DFT results

LiCuS [P63/mmc]
functional: r2SCAN+rVV10
mass per unit volume: 3.92 g/cm3
E_compound − E_competing phases: 78 meV per atom
cohesive energy: 3.73 eV atom⁻¹

LiAg3O2 [Ibam]
functional: DFT-HSE06
magnetic moment per atom: 0.00 Bohr magnetons per atom

Li2Ca4Hf9N14 [P-3m1]
functional: DFT-r2SCAN
computed VBM–CBM gap: 0.00 eV

K₄HfTe₃Cl₂ [C2/m]
functional: r2SCAN+rVV10
mass per unit volume: 3.99 g/cm3
E_compound − E_competing phases: 1 meV per atom
cohesive energy: 3.67 eV atom⁻¹

BaHfSe₃ [Pnma]
functional: r2SCAN+rVV10
mass per unit volume: 6.65 g/cm3
E_compound − E_competing phases: 30 meV per atom
cohesive energy: 5.32 eV atom⁻¹

HTeO₂F [P2₁2₁2₁]
functional: r2SCAN+D4
computed smallest direct gap: 4.20 eV

C₉H [C2/m]
functional: DFT-r2SCAN
mean atomic volume: 8.1 Å^3/atom

RbAcO2 [R-3m]
functional: DFT-HSE06
computed VBM–CBM gap: 4.24 eV